rhombohedral HfGe₄SiN₈ (space group R3m), -1.6% isotropic strain within the (101̄0) plane | HSE06@PBE | calculated E_gap: 3.25 eV
monoclinic TiPtSe₄ (space group P2/m), lattice fixed to that of NbPtSe₄ | DFT (LDA) | calculated E_gap: 0.00 eV